Relaxed structures from a DFT study of a Ga vacancy near the interface of SiO2 on GaN(1-100)

They can include metastable forms and reference structures, such as a clean host or a free molecule. Learned potentials proposed many of the starting structures, and made any amorphous part.

A periodic cell (Ga79H4N80O70Si35, charge +4, net moment 1 μB), relaxed in r2SCAN:
268
Lattice="12.7344 0 0 0 10.3688 0 -0.7418 0.9081 25.2844" pbc="T T T"
N 10.884 4.697 0.397
Ga 10.901 2.73 0.554
Ga 1.391 2.787 0.631
N 1.375 4.743 0.612
N 4.57 4.841 0.608
Ga 10.935 7.943 0.605
Ga 1.38 8.051 0.57
N 10.851 9.89 0.625
N 1.461 10.031 0.579
N 7.723 4.609 0.678
Ga 7.75 8.029 0.652
Ga 4.59 2.886 0.759
Ga 4.551 8.074 0.767
N 4.623 10.02 0.809
Ga 7.736 2.7 0.909
N 7.702 9.989 0.882
Ga 12.514 0.237 1.446
Ga 12.46 5.433 1.398
N 12.509 2.186 1.55
Ga 9.344 5.369 1.5
Ga 2.941 5.497 1.473
Ga 2.979 0.288 1.637
Ga 6.195 5.441 1.554
N 9.344 7.315 1.607
N 12.545 7.376 1.575
Ga 9.353 0.215 1.684
N 2.976 2.24 1.658
N 9.404 2.159 1.713
N 2.92 7.424 1.662
N 6.161 7.376 1.672
Ga 6.155 0.28 1.787
N 6.107 2.219 1.819
N 12.486 4.785 3.306
Ga 12.497 2.82 3.369
N 2.946 4.811 3.393
N 9.337 4.784 3.41
Ga 9.365 7.985 3.422
Ga 12.516 8.015 3.389
N 12.517 9.973 3.355
Ga 2.939 2.848 3.455
Ga 9.377 2.831 3.488
N 6.154 4.816 3.485
Ga 6.194 8.038 3.477
Ga 2.905 8.056 3.461
N 9.35 9.939 3.511
N 2.96 9.996 3.478
Ga 6.159 2.862 3.573
N 6.16 9.972 3.588
Ga 4.531 5.585 4.027
Ga 1.319 5.462 4.243
Ga 1.331 0.239 4.331
Ga 10.942 5.428 4.308
Ga 4.541 0.224 4.389
Ga 10.961 0.231 4.354
Ga 7.784 0.251 4.42
N 1.351 2.194 4.358
N 4.528 2.231 4.439
N 7.769 2.211 4.447
N 10.96 2.189 4.407
Ga 7.78 5.457 4.351
N 1.351 7.386 4.402
N 4.544 7.422 4.416
N 7.768 7.388 4.414
N 10.954 7.373 4.385
N 1.125 4.699 6.036
Ga 1.319 2.773 6.184
Ga 10.937 2.827 6.219
N 7.773 4.795 6.225
N 10.94 4.787 6.191
Ga 1.378 7.98 6.242
Ga 10.956 8.024 6.207
Ga 7.803 8.059 6.216
N 1.33 9.96 6.189
N 10.942 9.972 6.219
Ga 4.544 2.462 6.276
Ga 7.785 2.832 6.253
Ga 4.532 8.027 6.261
N 4.572 10.013 6.256
N 7.774 9.992 6.269
N 4.16 4.91 6.544
N 2.907 2.145 7.142
Ga 2.908 10.456 7.135
N 6.171 2.222 7.19
N 9.352 2.211 7.196
N 12.504 2.185 7.174
Ga 9.414 5.444 7.154
Ga 12.493 5.466 7.158
N -0.208 7.39 7.213
N 6.168 7.427 7.18
N 9.367 7.387 7.168
N 2.969 7.537 7.221
Ga 6.19 10.586 7.169
Ga 9.379 10.621 7.164
Ga 12.51 10.597 7.153
N 3.39 5.243 7.292
Ga 6.502 5.592 7.327
Ga 2.944 2.331 8.999
Ga -0.246 2.824 8.989
Ga 6.186 2.833 9.023
Ga 9.349 2.833 9.036
N -0.217 4.795 8.996
N 6.2 4.806 9.022
N 9.359 4.792 9.001
Ga 9.38 8.038 9.003
Ga -0.214 8.052 9.044
Ga 6.179 8.081 9.034
N -0.22 9.981 9.003
N 2.953 10.033 9.039
N 6.165 10.001 9.002
N 9.355 9.989 9.003
Ga 2.948 8.031 9.053
N 1.332 2.176 9.905
N 4.584 2.2 9.894
N 7.769 7.368 9.889
Ga 7.766 10.646 9.919
N 7.744 2.236 9.98
N 10.93 2.215 9.968
Ga 7.86 5.426 10.034
Ga 10.892 5.427 9.998
N 10.955 7.375 9.978
N 4.562 7.452 10.013
Ga 1.327 10.525 10.01
Ga 4.589 10.553 9.973
Ga 10.935 10.622 9.951
Ga 1.048 5.612 10.118
Ga 4.885 5.616 10.101
N 1.395 7.45 10.108
Ga 4.551 2.841 11.721
Ga 1.366 2.868 11.696
N 4.548 4.806 11.713
Ga 7.783 8.054 11.697
N 7.725 9.995 11.703
Ga 10.938 2.854 11.824
N 1.366 4.835 11.759
N 7.786 4.784 11.85
N 10.911 4.805 11.832
Ga 10.96 8.018 11.824
N 1.378 9.944 11.822
N 4.538 9.98 11.778
N 10.948 9.964 11.758
Ga 7.718 2.837 11.87
Ga 4.566 8.067 11.955
Ga 1.415 8.049 12.152
N 2.947 2.236 12.542
N -0.168 2.159 12.643
N 6.25 7.342 12.642
Ga 9.331 10.593 12.65
N 6.085 2.154 12.743
N 9.338 2.157 12.682
Ga 2.974 5.449 12.722
N 9.323 7.427 12.685
Ga 6.154 10.564 12.728
Ga 6.181 5.401 12.772
Ga -0.223 10.564 12.765
Ga 2.958 10.634 12.786
Ga -0.254 5.381 12.863
Ga 9.355 5.453 12.885
N -0.245 7.323 12.954
N 3.092 7.383 13.149
H 9.37 2.434 13.668
Si 2.887 2.859 14.211
O 2.876 4.445 14.177
O 5.945 4.4 14.233
O 6.085 9.537 14.223
O 9.142 9.777 14.228
Si 0.024 2.743 14.306
O -0.173 4.331 14.313
Si 6.371 7.97 14.319
Si 9.216 8.185 14.314
O -0.206 9.607 14.308
H 2.906 10.262 14.251
Si 5.752 2.819 14.383
O 9.496 4.996 14.614
Si 12.154 8.077 14.594
O 1.504 2.271 14.796
O 4.264 2.331 14.842
O 7.828 7.583 14.921
O 5.208 7.051 14.957
Si 3.635 7.479 14.987
O 10.604 7.754 14.978
O 11.625 1.89 15.058
O 6.687 2.104 15.431
O 3.712 8.924 15.722
O 0.174 7.353 15.796
O 2.845 6.428 15.894
Si 9.371 4.667 16.204
O 7.904 4.08 16.493
Si 11.365 2.236 16.632
O 10.398 3.498 16.622
Si 7.299 2.638 16.842
O 8.287 1.415 17.101
O 0.056 2.657 17.243
O 9.615 5.855 17.254
Si 3.9 9.175 17.35
O 10.79 0.967 17.432
Si 0.099 7.577 17.433
Si 2.785 6.4 17.547
O 0.403 9.159 17.577
O 2.788 10.299 17.683
O 1.242 6.573 17.986
O 3.633 7.706 17.992
O 5.298 9.63 18.037
O 6.326 2.874 18.08
Si 9.36 1.01 18.206
O 3.435 5.079 18.191
O 11.465 7.288 18.206
Si 1.426 9.986 18.509
Si 10.114 6.513 18.646
Si 0.428 2.491 18.816
O 9.009 9.96 18.802
O 0.801 0.956 19.107
O 1.631 3.466 19.118
O 8.92 7.457 19.168
O 9.384 2.183 19.322
O 4.144 2.739 19.33
Si 3.113 3.97 19.347
Si 5.727 2.511 19.531
Si 5.633 9.815 19.648
O 11.91 2.928 19.713
O 1.81 8.984 19.689
O 6.043 0.985 19.909
O 10.448 5.553 19.928
Si 8.54 8.851 19.864
O 6.931 8.935 20.087
Si 10.581 2.356 20.409
O 4.303 9.5 20.542
O 6.346 3.418 20.731
O 3.188 4.58 20.833
Si 2.902 8.718 20.828
O 10.906 0.874 20.941
O 3.252 7.159 20.851
O 8.167 5.303 21.152
O 5.488 5.851 21.215
O 9.418 9.062 21.229
Si 9.764 5.032 21.307
O 10.076 3.449 21.482
Si 6.68 4.787 21.511
Si 3.884 5.853 21.491
O 12.054 8.935 21.771
Si 10.718 9.875 21.774
O 2.071 9.076 22.162
O 10.346 5.725 22.698
Si 0.582 9.235 22.77
O 3.493 5.79 23.083
O 0.318 10.828 23.095
O 6.681 4.684 23.15
O 10.542 10.397 23.301
O 2.634 0.877 23.824
O 8.219 11.039 23.802
O 8.27 6.628 23.942
O 5.433 11.063 23.87
Si 9.877 6.459 24.057
Si 9.756 1.03 24.242
Si 1.095 1.272 24.21
Si 6.901 5.862 24.209
O 5.633 6.844 24.16
O 0.541 8.385 24.153
O 10.101 2.595 24.345
O 0.786 2.835 24.332
Si 4.036 6.632 24.321
O 10.466 7.904 24.358
H 7.048 8.735 24.434
Si 6.868 1.172 24.505
Si 4.035 1.302 24.458
O 4.083 2.897 24.52
O 3.453 8.1 24.513
O 6.954 2.744 24.642
H 0.654 5.986 24.925

A periodic cell (Ga79H4N80O70Si35, charge +2, net moment 1 μB), relaxed in r2SCAN:
268
Lattice="12.7344 0 0 0 10.3688 0 -0.7418 0.9081 25.2844" pbc="T T T"
N 10.887 4.703 0.41
Ga 10.906 2.733 0.581
N 1.382 4.747 0.642
N 4.571 4.846 0.624
Ga 10.936 7.941 0.633
Ga 1.384 8.049 0.593
N 10.852 9.892 0.641
N 1.462 10.035 0.593
Ga 1.395 2.793 0.663
N 7.715 4.614 0.697
Ga 7.747 8.025 0.678
Ga 4.589 2.89 0.786
Ga 4.55 8.071 0.791
N 4.624 10.022 0.823
Ga 7.736 2.703 0.937
N 7.702 9.991 0.899
Ga 12.47 5.428 1.448
Ga 12.518 0.239 1.481
Ga 9.343 5.368 1.53
Ga 2.946 5.492 1.535
N 12.511 2.188 1.569
Ga 6.18 5.437 1.609
N 9.344 7.316 1.623
N 12.547 7.378 1.585
Ga 9.353 0.216 1.71
Ga 2.981 0.288 1.668
N 2.98 2.239 1.675
N 9.406 2.16 1.727
N 2.92 7.427 1.67
N 6.162 7.376 1.684
Ga 6.153 0.279 1.815
N 6.108 2.219 1.835
N 12.495 4.787 3.325
Ga 12.51 2.828 3.401
N 2.951 4.811 3.407
N 9.339 4.781 3.424
Ga 9.365 7.978 3.45
Ga 12.528 8.007 3.413
N 12.524 9.97 3.37
Ga 9.381 2.829 3.512
Ga 2.939 2.854 3.481
N 6.144 4.815 3.508
Ga 2.912 8.043 3.484
Ga 6.181 8.025 3.502
N 9.353 9.935 3.525
N 2.964 9.991 3.491
Ga 6.157 2.862 3.597
N 6.157 9.966 3.604
Ga 4.516 5.54 4.175
Ga 1.333 5.433 4.341
Ga 10.953 5.418 4.339
Ga 1.341 0.244 4.363
Ga 4.539 0.23 4.421
Ga 7.781 0.241 4.441
Ga 10.967 0.226 4.374
N 1.357 2.193 4.375
N 10.963 2.184 4.417
Ga 7.777 5.446 4.375
N 1.353 7.381 4.408
N 4.545 7.417 4.423
N 7.767 7.382 4.423
N 10.957 7.368 4.392
N 4.53 2.227 4.452
N 7.772 2.202 4.454
N 1.3 4.75 6.122
Ga 10.95 2.834 6.235
Ga 1.335 2.857 6.199
N 7.753 4.791 6.235
N 10.94 4.788 6.209
Ga 7.79 8.037 6.241
Ga 10.969 8.008 6.227
N 1.352 9.958 6.205
N 10.95 9.962 6.226
Ga 4.535 2.549 6.29
Ga 7.784 2.831 6.265
N 4.305 4.934 6.342
Ga 1.395 7.968 6.255
Ga 4.531 8.034 6.272
N 4.562 10.012 6.269
N 7.77 9.979 6.278
N 3.4 5.205 7.036
Ga -0.16 5.428 7.128
N 2.92 2.173 7.171
N 6.169 2.213 7.185
N 9.356 2.2 7.193
N 12.518 2.181 7.17
Ga 9.398 5.432 7.159
N -0.197 7.375 7.211
N 6.16 7.407 7.174
N 9.369 7.378 7.166
N 2.982 7.494 7.208
Ga 2.914 10.52 7.168
Ga -0.207 10.598 7.155
Ga 6.176 10.585 7.173
Ga 9.38 10.611 7.164
Ga 6.358 5.53 7.271
Ga 2.955 2.641 9.002
Ga -0.234 2.823 8.982
Ga 6.177 2.83 9.019
Ga 9.349 2.829 9.032
N -0.204 4.785 8.994
N 6.155 4.792 9.01
N 9.35 4.785 9.005
Ga -0.193 8.021 9.044
Ga 2.954 8.001 9.039
Ga 6.15 8.036 9.032
Ga 9.376 8.021 8.997
N -0.207 9.964 9.001
N 2.954 9.977 9.026
N 6.15 9.975 9
N 9.355 9.975 9
N 1.354 2.175 9.891
N 4.578 2.185 9.891
N 7.764 7.358 9.875
Ga 4.555 10.561 9.941
Ga 7.752 10.626 9.9
Ga 10.946 10.607 9.931
N 7.742 2.217 9.969
N 10.934 2.201 9.958
Ga 7.803 5.414 9.992
Ga 10.92 5.415 9.971
Ga 1.226 5.515 10.018
Ga 4.626 5.483 9.96
N 4.549 7.394 10.001
N 10.956 7.364 9.965
Ga 1.363 10.543 9.971
N 1.403 7.406 10.098
Ga 4.55 2.832 11.708
Ga 1.369 2.856 11.679
N 4.549 4.791 11.705
Ga 7.777 8.036 11.673
N 10.947 9.95 11.743
N 7.723 9.979 11.691
Ga 7.714 2.825 11.847
Ga 10.939 2.842 11.803
N 1.363 4.82 11.754
N 7.782 4.77 11.822
N 10.907 4.792 11.817
Ga 10.959 8.002 11.797
N 1.381 9.926 11.791
N 4.533 9.954 11.754
Ga 4.566 8.026 11.898
Ga 1.415 8.016 12.082
N 2.947 2.216 12.54
N -0.168 2.141 12.633
N 6.249 7.33 12.628
Ga 9.328 10.579 12.624
N 6.087 2.135 12.737
N 9.337 2.144 12.665
Ga 2.978 5.417 12.706
Ga 6.158 5.383 12.703
N 9.321 7.415 12.667
Ga -0.214 10.542 12.73
Ga 6.142 10.541 12.699
Ga -0.24 5.367 12.81
Ga 9.346 5.438 12.846
Ga 2.958 10.607 12.756
N -0.244 7.313 12.933
N 3.095 7.362 13.135
H 9.368 2.419 13.651
Si 2.888 2.844 14.197
O 2.876 4.431 14.182
O 5.958 4.397 14.2
O 6.091 9.528 14.21
O 9.154 9.766 14.212
H 2.894 10.256 14.227
Si 0.026 2.739 14.28
O -0.183 4.325 14.285
Si 6.372 7.957 14.29
Si 9.217 8.172 14.286
O -0.218 9.602 14.293
Si 5.753 2.82 14.358
O 9.472 5.008 14.6
Si 12.152 8.066 14.557
O 1.501 2.269 14.797
O 4.269 2.328 14.838
Si 3.634 7.472 14.944
O 7.829 7.58 14.908
O 5.209 7.055 14.957
O 10.605 7.741 14.96
O 11.631 1.898 15.062
O 6.685 2.128 15.434
O 3.699 8.914 15.708
O 0.17 7.359 15.781
O 2.849 6.431 15.88
Si 9.36 4.689 16.184
O 7.895 4.114 16.51
Si 11.36 2.263 16.62
O 10.381 3.515 16.611
Si 7.282 2.672 16.838
O 8.265 1.449 17.129
O 9.617 5.868 17.249
O 0.04 2.693 17.256
Si 3.899 9.168 17.324
O 10.78 1.001 17.433
Si 0.099 7.581 17.409
Si 2.786 6.406 17.523
O 0.404 9.162 17.572
O 2.794 10.298 17.673
O 1.243 6.579 17.969
O 3.632 7.707 17.988
O 5.295 9.63 18.022
O 6.301 2.912 18.076
Si 9.356 1.047 18.211
O 3.428 5.087 18.187
O 11.473 7.293 18.203
Si 1.43 9.989 18.497
Si 10.115 6.528 18.637
Si 0.425 2.501 18.817
O 9.017 9.995 18.814
O 0.802 0.962 19.087
O 1.633 3.468 19.125
O 8.927 7.486 19.156
O 9.39 2.217 19.332
O 4.141 2.765 19.364
Si 3.106 3.994 19.355
Si 5.728 2.534 19.531
Si 5.631 9.831 19.629
O 11.923 2.934 19.739
O 1.815 8.995 19.686
O 6.046 1.001 19.881
O 10.438 5.577 19.932
Si 8.545 8.875 19.861
O 6.932 8.956 20.075
Si 10.582 2.377 20.424
O 4.303 9.529 20.531
O 6.361 3.425 20.736
O 3.161 4.621 20.834
Si 2.904 8.746 20.832
O 3.271 7.192 20.876
O 10.893 0.891 20.951
O 8.162 5.32 21.161
O 5.481 5.846 21.223
O 9.419 9.075 21.23
Si 9.762 5.059 21.32
O 10.08 3.476 21.491
Si 6.681 4.792 21.531
Si 3.879 5.872 21.514
O 12.056 8.962 21.777
Si 10.713 9.892 21.79
O 2.067 9.114 22.157
O 10.347 5.75 22.705
Si 0.583 9.265 22.784
O 3.485 5.801 23.1
O 0.318 10.855 23.107
O 6.681 4.682 23.162
O 10.537 10.414 23.31
O 2.634 0.889 23.84
O 8.217 11.048 23.818
O 8.267 6.612 23.947
O 5.433 11.075 23.884
Si 9.875 6.464 24.084
Si 1.096 1.284 24.24
Si 6.896 5.857 24.236
O 5.632 6.836 24.151
O 0.544 8.41 24.158
Si 9.753 1.037 24.27
Si 4.036 6.635 24.348
O 10.098 2.602 24.361
O 0.789 2.848 24.353
O 10.445 7.92 24.364
Si 6.867 1.177 24.531
Si 4.035 1.308 24.485
O 4.084 2.903 24.538
O 3.467 8.111 24.519
H 7.048 8.734 24.458
O 6.956 2.75 24.663
H 0.664 5.991 24.957

A periodic cell (Ga79H4N80O70Si35, charge +1, net moment 2 μB), relaxed in r2SCAN:
268
Lattice="12.7344 0 0 0 10.3688 0 -0.7418 0.9081 25.2844" pbc="T T T"
N 10.889 4.703 0.403
Ga 10.904 2.732 0.58
N 1.395 4.75 0.649
N 4.574 4.844 0.62
Ga 10.932 7.941 0.634
Ga 1.393 8.048 0.594
N 10.852 9.893 0.638
N 1.465 10.036 0.593
Ga 1.404 2.796 0.668
N 7.714 4.614 0.69
Ga 7.743 8.021 0.68
Ga 4.596 2.887 0.79
Ga 4.552 8.067 0.793
N 4.625 10.019 0.822
Ga 7.734 2.703 0.936
N 7.701 9.988 0.897
Ga 12.473 5.429 1.433
Ga 12.52 0.24 1.478
Ga 9.338 5.366 1.531
N 12.513 2.19 1.563
Ga 6.173 5.432 1.631
Ga 2.967 5.486 1.564
N 9.344 7.314 1.62
N 12.548 7.378 1.579
Ga 9.35 0.214 1.713
Ga 2.987 0.287 1.676
N 2.982 2.239 1.675
N 9.407 2.158 1.722
N 2.921 7.425 1.669
N 6.162 7.374 1.678
Ga 6.152 0.272 1.826
N 6.113 2.211 1.829
N 12.491 4.787 3.318
Ga 12.508 2.822 3.398
N 2.966 4.814 3.418
N 9.345 4.778 3.413
Ga 12.521 8.013 3.405
N 12.525 9.973 3.366
Ga 9.373 2.825 3.512
Ga 2.966 2.853 3.49
N 6.153 4.807 3.486
Ga 2.941 8.039 3.488
Ga 6.17 8.007 3.507
Ga 9.352 7.975 3.454
N 9.352 9.932 3.521
N 2.968 9.988 3.491
Ga 6.15 2.855 3.6
N 6.152 9.953 3.605
Ga 1.341 5.45 4.268
Ga 10.943 5.422 4.332
Ga 1.349 0.246 4.351
Ga 4.543 0.249 4.442
Ga 7.774 0.233 4.447
Ga 10.963 0.227 4.373
N 1.357 2.198 4.366
N 7.775 2.193 4.447
N 10.964 2.185 4.409
Ga 7.771 5.427 4.382
Ga 4.532 5.471 4.353
N 1.355 7.386 4.402
N 4.54 7.4 4.418
N 7.765 7.37 4.42
N 10.958 7.371 4.387
N 4.534 2.202 4.453
N 1.138 4.712 6.054
N 4.758 4.729 6.13
Ga 1.357 2.792 6.209
Ga 10.941 2.828 6.233
N 7.777 4.788 6.23
N 10.935 4.787 6.194
Ga 1.334 8.02 6.225
Ga 4.59 8.027 6.245
Ga 10.948 8.015 6.226
N 1.363 9.983 6.207
N 10.95 9.965 6.22
Ga 4.553 2.806 6.276
Ga 7.772 2.831 6.269
Ga 7.773 8.019 6.253
N 4.554 9.983 6.271
N 7.765 9.966 6.275
N 2.947 2.207 7.148
N 6.168 2.195 7.171
N 9.36 2.197 7.186
N 12.516 2.185 7.163
Ga 9.363 5.428 7.163
Ga 6.211 5.454 7.184
Ga 12.487 5.454 7.181
N -0.204 7.389 7.212
N 6.16 7.389 7.177
N 9.369 7.376 7.163
N 2.957 7.634 7.221
Ga 2.947 10.595 7.164
Ga 6.164 10.609 7.168
Ga 9.367 10.609 7.161
Ga 12.519 10.601 7.164
Ga -0.226 2.832 8.988
Ga 2.961 2.802 8.978
Ga 6.173 2.839 9.001
Ga 9.347 2.836 9.028
N -0.224 4.794 8.998
N 6.186 4.798 9.001
N 9.359 4.787 9.001
Ga 6.155 8.032 9.019
Ga 9.375 8.022 8.997
N -0.207 9.969 8.997
N 2.957 9.984 9.004
N 6.152 9.973 8.99
N 9.357 9.976 8.993
Ga -0.185 8.03 9.07
Ga 2.957 8.036 9.129
N 2.965 4.732 9.197
N 1.364 2.171 9.867
N 4.573 2.18 9.869
N 10.935 2.204 9.949
Ga 1.33 5.48 9.934
Ga 4.609 5.469 9.896
N 7.77 7.362 9.87
Ga 4.564 10.593 9.925
Ga 7.746 10.629 9.887
Ga 10.944 10.613 9.924
N 7.746 2.216 9.959
Ga 7.785 5.411 9.956
Ga 10.924 5.417 9.97
N 4.564 7.403 9.998
N 10.955 7.369 9.961
Ga 1.369 10.58 9.957
N 1.392 7.41 10.098
Ga 1.375 2.867 11.649
Ga 4.555 2.843 11.673
N 1.357 4.832 11.733
N 4.566 4.804 11.69
Ga 7.779 8.038 11.661
N 4.534 9.96 11.739
N 7.725 9.982 11.682
N 10.95 9.955 11.736
Ga 7.716 2.835 11.827
Ga 10.942 2.849 11.793
N 7.791 4.777 11.807
N 10.907 4.796 11.813
Ga 10.959 8.007 11.79
N 1.386 9.933 11.774
Ga 4.58 8.029 11.878
Ga 1.411 8.017 12.056
N 2.951 2.227 12.523
N -0.163 2.147 12.62
N 6.256 7.335 12.623
Ga 9.328 10.585 12.611
N 6.09 2.141 12.724
N 9.339 2.148 12.655
Ga 2.984 5.415 12.67
Ga 6.158 5.383 12.674
N 9.324 7.422 12.663
Ga -0.204 10.548 12.713
Ga 6.14 10.548 12.681
Ga 2.962 10.617 12.736
Ga -0.222 5.371 12.777
Ga 9.345 5.441 12.83
N -0.244 7.321 12.924
N 3.1 7.368 13.121
H 9.367 2.423 13.64
Si 2.893 2.859 14.173
O 2.882 4.446 14.164
O 5.981 4.407 14.191
O 6.094 9.537 14.2
O 9.161 9.776 14.204
H 2.891 10.277 14.21
Si 0.034 2.753 14.259
Si 5.757 2.831 14.337
O -0.187 4.337 14.269
Si 6.375 7.965 14.277
Si 9.22 8.181 14.276
O -0.219 9.612 14.283
Si 12.153 8.073 14.538
O 9.472 5.023 14.594
O 1.508 2.289 14.786
O 4.272 2.346 14.824
Si 3.633 7.476 14.915
O 7.832 7.596 14.906
O 5.212 7.07 14.955
O 10.607 7.753 14.958
O 11.642 1.913 15.053
O 6.68 2.137 15.425
O 3.688 8.916 15.695
O 0.172 7.37 15.769
O 2.853 6.438 15.866
Si 9.361 4.7 16.171
O 7.899 4.121 16.508
Si 11.367 2.278 16.605
O 10.385 3.529 16.607
Si 7.278 2.682 16.823
O 8.259 1.459 17.127
O 9.613 5.874 17.246
O 0.042 2.704 17.255
Si 3.898 9.169 17.305
O 10.782 1.017 17.42
Si 0.101 7.586 17.392
Si 2.788 6.413 17.503
O 0.403 9.167 17.57
O 2.797 10.301 17.668
O 1.246 6.586 17.955
O 3.632 7.712 17.98
O 5.294 9.633 18.008
O 6.301 2.926 18.067
Si 9.36 1.06 18.199
O 3.427 5.095 18.177
O 11.478 7.295 18.195
Si 1.433 9.992 18.489
Si 10.118 6.535 18.628
Si 0.428 2.505 18.812
O 9.026 10.009 18.807
O 0.806 0.966 19.081
O 1.636 3.471 19.124
O 8.934 7.497 19.149
O 9.396 2.226 19.325
Si 3.107 4.006 19.347
O 4.144 2.779 19.363
Si 5.731 2.544 19.52
Si 5.631 9.839 19.612
O 11.931 2.938 19.742
O 1.818 9 19.681
O 6.046 1.009 19.865
O 10.439 5.586 19.927
Si 8.55 8.888 19.851
O 6.936 8.967 20.059
Si 10.585 2.384 20.419
O 4.306 9.54 20.52
O 6.368 3.427 20.73
O 3.156 4.636 20.825
Si 2.908 8.756 20.827
O 10.894 0.9 20.949
O 3.282 7.204 20.88
O 8.163 5.326 21.153
O 5.482 5.844 21.221
O 9.42 9.086 21.223
Si 9.763 5.067 21.314
O 10.082 3.484 21.484
Si 6.683 4.793 21.529
Si 3.88 5.879 21.515
O 12.059 8.972 21.774
Si 10.715 9.9 21.787
O 2.069 9.126 22.15
O 10.348 5.757 22.698
Si 0.585 9.275 22.782
O 3.482 5.803 23.098
O 0.32 10.865 23.106
O 6.688 4.68 23.158
O 10.537 10.418 23.306
O 2.635 0.89 23.838
O 8.217 11.046 23.817
O 8.267 6.61 23.937
O 5.434 11.076 23.882
Si 9.874 6.466 24.082
O 5.631 6.831 24.133
Si 1.099 1.287 24.245
Si 6.896 5.855 24.237
O 0.547 8.418 24.154
Si 9.752 1.037 24.272
O 10.099 2.601 24.356
O 0.79 2.851 24.355
Si 4.038 6.633 24.352
O 10.444 7.923 24.362
Si 6.867 1.176 24.534
Si 4.036 1.307 24.489
O 4.082 2.903 24.536
O 3.471 8.111 24.516
H 7.052 8.732 24.459
O 6.961 2.749 24.659
H 0.689 5.995 24.966
